First-principles data

TaNbMo6 (P4/mmm), neutral point defect Nb_Ta, 32 atoms/cell
functional: PBEsol
DOS within ~0.4 eV of EF: 0.527 states/eV per atom

V2MoSe6 (P-1), point defect Ta_Mo, site fraction 1/4
functional: rVV10
energy of substitution: -0.7 eV